{"compound": "In-Ga-Zn oxide (amorphous, 10:1:1 metal atomic ratio)", "system": "O atom (bonded to 3 In at 2.03 to 2.16 Å), melt-quench model no. 6, without defects", "method": "r2SCAN with semicore states", "remark": "such values missed their lab check; a learned potential made the glass", "quadrupole coupling C_Q of ¹⁷O [MHz]": 4.25}
{"compound": "In-Ga-Zn oxide (amorphous, 3:2:1 metal atomic ratio)", "system": "O atom (bonded to 1 In and 2 Ga; 2.76 Å from the defect) at an O vacancy (charge 0; the missing O was bonded to 1 In and 2 Ga; nearest metals Ga at 1.5 Å, In at 1.9 Å, Ga at 2.2 Å, Ga at 3.4 Å and Ga at 3.5 Å)", "method": "HSE06 on r2SCAN geometries", "remark": "such values missed their lab check; a learned potential made the glass", "quadrupole coupling C_Q of ¹⁷O [MHz]": 4.46}
{"compound": "In-Ga-Zn oxide (amorphous, 1:4:1 metal atomic ratio)", "system": "O atom (bonded to 1 In, 2 Ga and 1 Zn; 3.16 Å from the defect) at an O vacancy (charge 0; the missing O was bonded to 3 In and 1 Ga; nearest metals Ga at 1.6 Å, In at 1.8 Å, In at 2.6 Å, In at 2.7 Å and Ga at 3.2 Å)", "method": "r²SCAN", "remark": "such values missed their lab check; a learned potential made the glass", "quadrupole coupling C_Q of ¹⁷O [MHz]": 3.60, "field-gradient asymmetry η": 0.05}
{"compound": "gallium zinc oxide (amorphous, 5 Ga per 1 Zn)", "system": "O atom (bonded to 3 Ga; 2.71 Å from the defect) at an O vacancy holding two H (charge 0; as two H on metals; the missing O was bonded to 3 Ga; nearest metals Ga at 1.7 Å, Ga at 1.9 Å, Ga at 2.0 Å, Ga at 3.2 Å and Zn at 3.2 Å)", "method": "r²SCAN", "remark": "such values missed their lab check; a learned potential made the glass; includes a lasting rearrangement of the glass", "quadrupole coupling C_Q of ¹⁷O [MHz]": 5.61, "field-gradient asymmetry η": 0.20}
{"compound": "amorphous Ga2O3", "system": "O atom (bonded to 3 Ga at 1.85 to 2.09 Å), defect-free, quenched sample 6", "method": "r2SCAN with semicore states", "remark": "such values missed their lab check; a learned potential made the glass", "quadrupole coupling C_Q of ¹⁷O [MHz]": 5.96}
{"compound": "low-density amorphous structure of InGaZnO₄ at 5.53 grams per cubic centimetre", "system": "O atom (bonded to 1 Ga and 2 Zn; 3.01 Å from the defect) at an O vacancy holding one H (charge -1; as H on metal; the missing O was bonded to 1 Ga and 2 Zn; nearest metals Zn at 1.2 Å, Zn at 1.8 Å, Ga at 1.9 Å, Zn at 3.3 Å and Ga at 3.8 Å)", "method": "LAK on r2SCAN geometries", "remark": "such values missed their lab check; a learned potential made the glass; it may ionize in a larger cell; metals trap two of the electrons, and in HSE06 such forms are almost never as stable as charge +1", "quadrupole coupling C_Q of ¹⁷O [MHz]": 5.05}
{"compound": "gallium zinc oxide (amorphous, 1 Ga per 1 Zn)", "system": "O atom (bonded to 2 Ga and 1 Zn at 1.83 to 1.96 Å), melt-quench model no. 8, without defects", "method": "r2SCAN with semicore states", "remark": "such values missed their lab check; a learned potential made the glass; the sign means little, as η is near 1", "quadrupole coupling C_Q of ¹⁷O [MHz]": 4.71}
{"compound": "indium zinc oxide (amorphous, 1 In per 2 Zn)", "system": "O atom (bonded to 3 In and 1 Zn; to 2 In and 1 Zn without the defect; 3.34 Å from the defect) at an O vacancy holding two H (charge 0; as two H on metals; the missing O was bonded to 1 In and 3 Zn; nearest metals Zn at 1.8 Å, In at 1.8 Å, Zn at 2.2 Å, Zn at 2.7 Å and In at 3.2 Å)", "method": "HSE06 on r2SCAN geometries", "remark": "such values missed their lab check; a learned potential made the glass", "quadrupole coupling C_Q of ¹⁷O [MHz]": 1.83}
{"compound": "amorphous In-Ga-Zn oxide (In:Ga:Zn = 5:1:6)", "system": "O atom (of a hydroxyl; neighbours Zn at 1.98 Å (which has 4 O), Zn at 2.15 Å (4 O), In at 2.16 Å (5 O); H at 0.979 Å; 0.98 Å from the defect) at interstitial H (charge -1; as a hydroxyl; nearest metals Zn at 2.3 Å, Zn at 2.4 Å, Zn at 2.5 Å, In at 2.9 Å and Zn at 2.9 Å)", "method": "HSE06 on r2SCAN geometries", "remark": "such values missed their lab check; a learned potential made the glass; it may ionize in a larger cell; metals trap two of the electrons, and in HSE06 such forms are almost never as stable as charge +1; includes a lasting rearrangement of the glass", "quadrupole coupling C_Q of ¹⁷O [MHz]": -5.76, "field-gradient asymmetry η": 0.65}
{"compound": "In-Ga-Zn oxide (amorphous, 2:1:2 metal atomic ratio)", "system": "O atom (bonded to 2 In, 1 Ga and 1 Zn; 2.69 Å from the defect) at an O vacancy (charge +2; the missing O was bonded to 2 In, 1 Ga and 1 Zn; nearest metals Zn at 2.0 Å, Ga at 2.5 Å, In at 2.6 Å, In at 2.7 Å and Ga at 2.8 Å)", "method": "r²SCAN", "remark": "such values missed their lab check; a learned potential made the glass", "quadrupole coupling C_Q of ¹⁷O [MHz]": -2.97, "field-gradient asymmetry η": 0.65}
{"compound": "indium gallium oxide (amorphous, 2 In per 1 Ga)", "system": "O atom (bonded to 3 In at 2.04 to 2.14 Å), melt-quench model no. 6, without defects", "method": "LAK on r2SCAN geometries", "remark": "such values missed their lab check; a learned potential made the glass", "quadrupole coupling C_Q of ¹⁷O [MHz]": 5.49}
{"compound": "indium gallium oxide (amorphous, 1 In per 5 Ga)", "system": "O atom (bonded to 1 In and 2 Ga at 1.83 to 2.10 Å), melt-quench model no. 3, without defects", "method": "r2SCAN with semicore states", "remark": "such values missed their lab check; a learned potential made the glass", "quadrupole coupling C_Q of ¹⁷O [MHz]": 5.57}
{"compound": "indium zinc oxide (amorphous, 1 In per 5 Zn)", "system": "O atom (bonded to 2 In and 2 Zn; 2.67 Å from the defect) at an O vacancy holding one H (charge -1; as H on metal; the missing O was bonded to 1 In and 3 Zn; nearest metals Zn at 1.7 Å, Zn at 1.9 Å, In at 2.1 Å, Zn at 2.6 Å and Zn at 2.9 Å)", "method": "LAK on r2SCAN geometries", "remark": "such values missed their lab check; a learned potential made the glass; it may ionize in a larger cell; metals trap two of the electrons, and in HSE06 such forms are almost never as stable as charge +1", "quadrupole coupling C_Q of ¹⁷O [MHz]": 3.13}
{"compound": "indium zinc oxide (amorphous, 2 In per 1 Zn)", "system": "O atom (bonded to 2 In and 2 Zn; 3.40 Å from the defect) at interstitial H (charge -1; as a hydroxyl; nearest metals Zn at 2.4 Å, In at 2.8 Å, In at 2.9 Å, In at 3.0 Å and In at 3.1 Å)", "method": "LAK on r2SCAN geometries", "remark": "such values missed their lab check; a learned potential made the glass; metals trap two of the electrons, and in HSE06 such forms are almost never as stable as charge +1", "quadrupole coupling C_Q of ¹⁷O [MHz]": 3.09}
{"compound": "In-Ga-Zn oxide (amorphous, 1:3:6 metal atomic ratio)", "system": "O atom (bonded to 4 Zn at 1.94 to 2.02 Å), melt-quench model no. 7, without defects", "method": "LAK on r2SCAN geometries", "remark": "such values missed their lab check; a learned potential made the glass", "quadrupole coupling C_Q of ¹⁷O [MHz]": 2.16}
{"compound": "indium gallium oxide (amorphous, 3 In per 1 Ga)", "system": "O atom (neighbours In at 2.05 Å (which has 4 O), In at 2.12 Å (6 O), In at 2.15 Å (6 O); 2.65 Å from the defect) at interstitial H (charge -1; as H on metal; nearest metals In at 2.0 Å, In at 2.1 Å, In at 2.1 Å, In at 2.4 Å and In at 4.0 Å)", "method": "HSE06 on r2SCAN geometries", "remark": "such values missed their lab check; a learned potential made the glass; usually not the lowest form at this charge", "quadrupole coupling C_Q of ¹⁷O [MHz]": -1.61, "field-gradient asymmetry η": 0.59}
{"compound": "gallium zinc oxide (amorphous, 2 Ga per 1 Zn)", "system": "O atom (bonded to 1 Ga and 3 Zn; 3.39 Å from the defect) at an O vacancy (charge +2; the missing O was bonded to 2 Ga and 2 Zn; nearest metals Ga at 2.1 Å, Ga at 2.3 Å, Zn at 2.4 Å, Zn at 2.7 Å and Ga at 3.6 Å)", "method": "LAK on r2SCAN geometries", "remark": "such values missed their lab check; a learned potential made the glass; the sign means little, as η is near 1", "quadrupole coupling C_Q of ¹⁷O [MHz]": -2.23}
{"compound": "indium zinc oxide (amorphous, 5 In per 1 Zn)", "system": "O atom (bonded to 4 In; 2.45 Å from the defect) at an O vacancy (charge +2; the missing O was bonded to 3 In and 1 Zn; nearest metals In at 2.2 Å, In at 2.3 Å, Zn at 2.7 Å, In at 2.7 Å and In at 3.4 Å)", "method": "LAK on r2SCAN geometries", "remark": "such values missed their lab check; a learned potential made the glass", "quadrupole coupling C_Q of ¹⁷O [MHz]": 2.54}
{"compound": "In-Ga-Zn oxide (amorphous, 2:3:1 metal atomic ratio)", "system": "O atom (bonded to 3 In; 3.32 Å from the defect) at an O vacancy with one H 2.5 Å away (charge -1; as H on metal; the missing O was bonded to 2 In, 1 Ga and 1 Zn; the metals nearest to the vacant site are In at 1.6 Å, Ga at 1.7 Å, Zn at 2.3 Å, In at 2.6 Å and In at 3.5 Å)", "method": "r²SCAN", "remark": "such values missed their lab check; a learned potential made the glass; metals trap two of the electrons, and in HSE06 such forms are almost never as stable as charge +1", "quadrupole coupling C_Q of ¹⁷O [MHz]": 4.72, "field-gradient asymmetry η": 0.39}
{"compound": "indium gallium oxide (amorphous, 1 In per 1 Ga)", "system": "O atom (bonded to 1 In and 2 Ga; 2.49 Å from the defect) at an O vacancy holding two H (charge 0; as two H on metals; the missing O was bonded to 3 Ga; nearest metals Ga at 1.6 Å, Ga at 2.1 Å, Ga at 2.4 Å, In at 3.3 Å and Ga at 3.4 Å)", "method": "LAK on r2SCAN geometries", "remark": "such values missed their lab check; a learned potential made the glass; includes a lasting rearrangement of the glass", "quadrupole coupling C_Q of ¹⁷O [MHz]": 5.47}
{"compound": "indium zinc oxide (amorphous, 1 In per 3 Zn)", "system": "O atom (bonded to 2 In and 2 Zn; 2.90 Å from the defect) at an O vacancy holding one H (charge -1; as H on metal; the missing O was bonded to 1 In and 3 Zn; nearest metals In at 1.5 Å, Zn at 1.8 Å, Zn at 1.9 Å, Zn at 2.2 Å and In at 3.3 Å)", "method": "HSE06 on r2SCAN geometries", "remark": "such values missed their lab check; a learned potential made the glass; it may ionize in a larger cell; metals trap two of the electrons, and in HSE06 such forms are almost never as stable as charge +1", "quadrupole coupling C_Q of ¹⁷O [MHz]": 1.66}
{"compound": "amorphous In-Ga oxide (In:Ga = 1:2)", "system": "O atom (bonded to 2 In and 1 Ga; 3.50 Å from the defect) at an O vacancy (charge 0; the missing O was bonded to 1 In and 2 Ga; nearest metals Ga at 1.2 Å, In at 2.2 Å, Ga at 2.6 Å, Ga at 2.8 Å and Ga at 3.5 Å)", "method": "LAK on r2SCAN geometries", "remark": "such values missed their lab check; a learned potential made the glass", "quadrupole coupling C_Q of ¹⁷O [MHz]": 3.88}
{"compound": "amorphous Ga-Zn oxide (Ga:Zn = 1:2)", "system": "O atom (bonded to 1 Ga and 2 Zn; to 2 Ga and 2 Zn without the defect; 3.68 Å from the defect) at an O vacancy (charge +2; the missing O was bonded to 1 Ga and 2 Zn; nearest metals Zn at 1.8 Å, Ga at 1.9 Å, Zn at 2.2 Å, Ga at 3.1 Å and Zn at 3.4 Å)", "method": "r²SCAN", "remark": "such values missed their lab check; a learned potential made the glass; includes a lasting rearrangement of the glass", "quadrupole coupling C_Q of ¹⁷O [MHz]": -4.92, "field-gradient asymmetry η": 0.72}
{"compound": "gallium zinc oxide (amorphous, 1 Ga per 5 Zn)", "system": "O atom (bonded to 2 Ga and 1 Zn; 2.88 Å from the defect) at an O vacancy (charge 0; the missing O was bonded to 1 Ga and 3 Zn; nearest metals Ga at 1.6 Å, Zn at 1.7 Å, Zn at 2.6 Å, Zn at 2.8 Å and Ga at 3.2 Å)", "method": "HSE06 on r2SCAN geometries", "remark": "such values missed their lab check; a learned potential made the glass", "quadrupole coupling C_Q of ¹⁷O [MHz]": 5.82}